Calculations on iron in an interstitial position in sapphire (aluminum oxide) (charge state +2) with DFT-HSE06 yield an on-site force constant of Fe (softest direction) of 36.7 eV/Å², an on-site force constant of Fe (intermediate direction) of 36.7 eV/Å² and an on-site force constant of Fe (stiffest direction) of 40.1 eV/Å².
With DFT-r2SCAN, we obtain for Fe on Si's site in diamond cubic Si [Fd-3m] (charge -1, 1 unpaired electron) (remark: rough, as its electronic state depends on the k-points) an on-site force constant of Fe (softest direction) of 12.9 eV/Å², an on-site force constant of Fe (intermediate direction) of 12.9 eV/Å² and an on-site force constant of Fe (stiffest direction) of 16.2 eV/Å².
With DFT-HSE06, we obtain for indium-site iron in indium gallium zinc oxide (ZnInGaO₄) [R3m] (ordered structure, neutral charge state, 5 unpaired electrons) an on-site force constant of Fe (softest direction) of 8.2 eV/Å², an on-site force constant of Fe (intermediate direction) of 13.5 eV/Å² and an on-site force constant of Fe (stiffest direction) of 13.5 eV/Å².
Calculations on boron-site iron in cubic boron nitride (charge q = 0, 2S = 5) with DFT-HSE06 (remark: one k-point may split these falsely by several percent) yield an on-site force constant of Fe (softest direction) of 36.1 eV/Å², an on-site force constant of Fe (intermediate direction) of 36.1 eV/Å² and an on-site force constant of Fe (stiffest direction) of 36.2 eV/Å².
Calculations on iron in an interstitial position in 4H-silicon carbide [P6₃mc] (4H phase, charge q = 0, 2 unpaired spins) with DFT-PBEsol (remark: from a small supercell, whose images affect the defect strongly; rough, as its distortion may be an artifact of one k-point) yield an on-site force constant of Fe (softest direction) of 13.6 eV/Å², an on-site force constant of Fe (intermediate direction) of 19.7 eV/Å² and an on-site force constant of Fe (stiffest direction) of 22.5 eV/Å².
Calculations on iron in an interstitial position in c-indium(III) oxide (net charge: +3, number of unpaired electrons: 5) with DFT-r2SCAN yield an on-site force constant of Fe (softest direction) of 12.9 eV/Å², an on-site force constant of Fe (intermediate direction) of 12.9 eV/Å² and an on-site force constant of Fe (stiffest direction) of 14.4 eV/Å².
Calculations on iron in an interstitial position in alpha-gallium(III) oxide (net charge: +2, number of unpaired electrons: 4) with DFT-r2SCAN yield an on-site force constant of Fe (softest direction) of 16.1 eV/Å², an on-site force constant of Fe (intermediate direction) of 16.1 eV/Å² and an on-site force constant of Fe (stiffest direction) of 18.3 eV/Å².
With DFT-HSE06, we obtain for iron in an interstitial position in baddeleyite-type hafnia (net charge: +3, number of unpaired electrons: 3) an on-site force constant of Fe (softest direction) of 9.4 eV/Å², an on-site force constant of Fe (intermediate direction) of 38.9 eV/Å² and an on-site force constant of Fe (stiffest direction) of 40.4 eV/Å².
With DFT-HSE06, we obtain for interstitial Fe in C [Fd-3m] (neutral, 2 unpaired electrons) (remark: from a small supercell, whose images affect the defect strongly) an on-site force constant of Fe (softest direction) of 40.5 eV/Å², an on-site force constant of Fe (intermediate direction) of 50.1 eV/Å² and an on-site force constant of Fe (stiffest direction) of 72.7 eV/Å².
With DFT-PBEsol, we obtain for iron in an interstitial position in gallium(III) arsenide (GaAs) (net charge: +1, number of unpaired electrons: 3) (remark: rough, as an atom is too loosely held to be harmonic; sensitive to a small gap between the defect's levels) an on-site force constant of Fe (softest direction) of 2.2 eV/Å², an on-site force constant of Fe (intermediate direction) of 2.5 eV/Å² and an on-site force constant of Fe (stiffest direction) of 4.3 eV/Å².
Calculations on iron in an interstitial position in aluminum nitride (AlN) (charge q = 0, 2S = 2) with DFT-PBEsol yield an on-site force constant of Fe (softest direction) of 11.0 eV/Å², an on-site force constant of Fe (intermediate direction) of 21.7 eV/Å² and an on-site force constant of Fe (stiffest direction) of 21.7 eV/Å².
With DFT-r2SCAN, we obtain for iron in an interstitial position in rutile stannic oxide [P4₂/mnm] (net charge: +3, number of unpaired electrons: 5) an on-site force constant of Fe (softest direction) of 6.1 eV/Å², an on-site force constant of Fe (intermediate direction) of 13.8 eV/Å² and an on-site force constant of Fe (stiffest direction) of 34.2 eV/Å².